First-principles data

formula; symmetry; case; theory; remark; result
hexagonal Ni3Sn; -; Ta substitutional on Ni, 1-in-18 replacement; DFT-r2SCAN; -; substitution energy E_sub 0.34 eV
MnFe2F8; I-42m; (110) surface, 10.0 Å film; DFT-r2SCAN; not the ground state; electron affinity 7.00 eV
CaZnAl; Imm2; -; r2SCAN+D4; -; V/N 21.4 Å^3/atom
CaAuBi; R-3m; neutral antisite Ca on the Au sublattice, 24-atom cell, chemical potentials of the pure elements; DFT-r2SCAN; -; defect formation enthalpy ΔH_f 0.26 eV
Ag4CuAl3; P2/m; -; DFT-r2SCAN; -; closest atom–atom distance 2.690 Å
Ca3Cu2Zn2Sb4; P-3m1; neutral Zn-on-Sb antisite (4-fold site), 44-atom cell, from the pure elements; PET-MAD-S 1.6 (machine-learned potential); -; defect formation enthalpy ΔH_f 1.98 eV
Lu4Sc2Zn5Si; Cm; -; DFT-PBEsol; -; theoretical electronic band gap 0.00 eV
SbTeBr; P3m1; free-standing 2D crystal, 2 ML; HSE06+BSE; -; "exciton binding energy (lowest direct state) 0.276 eV; lowest dipole-allowed exciton energy 1.033 eV"
orthorhombic copper germanate; -; Zn substitutional on Ge, 1-in-8 replacement; r2SCAN+D3(BJ); not the ground state; "total magnetization of the cell 6 Bohr magnetons; largest atomic spin magnetic moment 0.684 Bohr magnetons"
tetragonal SrHfO3; I4/mcm; Ti substituting for Sr, 1 in 8; SCAN+rVV10; doubtful: it includes the strain energy of another functional's geometry; substitution energy E_sub 3.95 eV
ZnAg4; Immm; -; DFT-PBEsol; -; V/N 16.1 Å^3/atom
Pd3In; P63/mmc; -; rev-vdW-DF2; -; D(E) averaged from about 0.4 eV below to about 0.4 eV above E_F 0.852 states/eV per atom
La2CoPtO6; P2_1/c; neutral missing O atom (site 2 of 3), 40-atom cell, chemical potentials of the pure elements; DFT-PBEsol; -; defect formation enthalpy ΔH_f 2.87 eV
ordered Ga0.25Al0.75P0.5Sb0.5; Cm; Te substitutional on Sb (site 2 of 2), 1-in-12 replacement; DFT-HSE06; -; "theoretical largest gap near E_F 1.167 eV; theoretical gap between the highest occupied and lowest unoccupied levels 0.000 eV"
Pd3Ni7; C2/m; -; PBEsol+DMFT; -; "largest long-lived d-shell local moment in the paramagnetic state 0.473 Bohr magnetons; maximum equal-time d-shell moment 1.048 Bohr magnetons; mass enhancement m*/m 2.674"
Fe8Si; I4/mmm; -; DFT-PBEsol; "doubtful; without LO-TO splitting"; highest phonon wavenumber at q = 0 (without LO–TO splitting) 321 cm-1
Co3Ni2Cu5; P3m1; Fe substitutional on Cu (site 1 of 5), Fe doping level: 5%; DFT-r2SCAN; -; "a 2.491 Å; unit-cell parameter c 20.58 Å; average distance from the dopant site to its 12 nearest neighbors 2.525 Å; relative change in volume per atom 0.162 %"
L12 PdCu3; Pm-3m; V substituting for Pd, 1 in 8; r2SCAN+rVV10; -; "D(E) averaged from about 0.4 eV below to about 0.4 eV above E_F 0.401 states/eV per atom; spin polarization near the Fermi level 11.68 %; total magnetization of the cell 3.338 Bohr magnetons; largest atomic spin magnetic moment 2.170 Bohr magnetons"
Ru3Co; P6_3/mmc; (10-10)-oriented surface, slab thickness = 9.1 Å; mBEEF; doubtful: it includes the strain energy of another functional's geometry; surface energy 2.64 J m⁻²
TaW3S6Se2; Pmm2; As substitutional on Se, 1-in-4 replacement; rev-vdW-DF2; -; substitution energy E_sub 1.57 eV
MgGeSbAs; I212121; -; LAK; doubtful: it includes the strain energy of another functional's geometry; alloy formation enthalpy from the I-42d parent compounds MgGeAs2 and MgGeSb2 29.71 meV/atom
V8Ru; I4/mmm; -; DFT-PBEsol; -; lowest zone-center optical phonon frequency (negative if imaginary) 150.9 cm-1
niobium (Nb); -; (111) slab, ca. 11 Å thick, outermost niobium exchanged for titanium; TASK; -; D(E) averaged from about 0.2 eV below to about 0.2 eV above E_F 1.147 states/eV per atom
HgGeSe; Pmn2_1; (100)-oriented surface, slab thickness = 7.8 Å; DFT-HSE06; -; ionization energy 4.79 eV